Computed values

We ran HSE06 on CsZnAs (P4/nmm, No. 129) and found that its calculated E_gap is 0.60 eV.
When K5Rb3Th2Se8 (P1, No. 1) is calculated with PBEsol, the calculated E_gap is 1.87 eV.